According to DFT-r2SCAN, La3BS6 (space group Cmc2_1) has a closest B–S contact distance of 1.95 Å and a closest La–S contact distance of 2.77 Å.

According to r2SCAN+U, CaMnO2 (space group P2_1/m) has a closest Mn–O contact distance of 2.15 Å and a closest Ca–O contact distance of 2.29 Å.

At the DFT-r2SCAN level, RuSn2 (space group I4/mcm) shows a closest Ru–Sn contact distance of 2.79 Å.

According to r2SCAN+rVV10, Fr2RbAt3 (space group P-3m1) has a closest Rb–At contact distance of 3.77 Å and a closest Fr–At contact distance of 3.97 Å.

According to DFT-r2SCAN, LaPd2In3 (space group P6/mmm) has a closest Pd–In contact distance of 2.81 Å and a closest La–Pd contact distance of 3.38 Å.

According to r2SCAN+rVV10, C19H16ClNO2 (space group P-1) has a closest C–H contact distance of 1.08 Å, a closest C–O contact distance of 1.22 Å, a closest C–N contact distance of 1.31 Å, a C–C nearest-neighbor distance of 1.37 Å and a closest C–Cl contact distance of 1.74 Å.

According to r2SCAN+rVV10, Rb3Bi2As (space group C2/c) has a closest Bi–As contact distance of 2.77 Å and a closest Rb–As contact distance of 3.62 Å.

At the r2SCAN+rVV10 level, CuGeSe3 (space group P2_1/m) shows a closest Ge–Se contact distance of 2.36 Å and a closest Cu–Se contact distance of 2.40 Å.

According to r2SCAN+rVV10, MgGeBr4 (space group C2/m) has a closest Mg–Br contact distance of 2.68 Å and a closest Ge–Br contact distance of 2.80 Å.

According to DFT-r2SCAN, RuPd3In4 (space group P4/mmm) has a closest Ru–In contact distance of 2.77 Å and a closest Pd–In contact distance of 2.82 Å.

According to r2SCAN+rVV10, YBiSe3 (space group P2_1/m) has a closest Y–Se contact distance of 2.80 Å and a closest Bi–Se contact distance of 2.82 Å.

According to r2SCAN+rVV10, C7H4ONBr (space group P2_1) has a closest C–H contact distance of 1.08 Å, a closest C–N contact distance of 1.33 Å, a closest C–O contact distance of 1.33 Å, a C–C nearest-neighbor distance of 1.36 Å and a closest C–Br contact distance of 1.90 Å.

At the DFT-r2SCAN level, Sr4CuSn8 (space group Pmm2) shows a closest Cu–Sn contact distance of 2.60 Å, a Sn–Sn nearest-neighbor distance of 2.82 Å, a closest Sr–Cu contact distance of 3.39 Å and a closest Sr–Sn contact distance of 3.40 Å.

At the DFT-r2SCAN level, Pt2PdSb (space group P4/mmm) shows a closest Pd–Sb contact distance of 2.84 Å and a Pt–Pt nearest-neighbor distance of 2.84 Å.

At the DFT-r2SCAN level, V2Al5 (space group P4/mbm) shows a closest V–Al contact distance of 2.67 Å and an Al–Al nearest-neighbor distance of 2.73 Å.

At the r2SCAN+U level, FeScTeO6 (space group P42nm) shows a closest Te–O contact distance of 1.93 Å, a closest Fe–O contact distance of 2.03 Å and a closest Sc–O contact distance of 2.08 Å.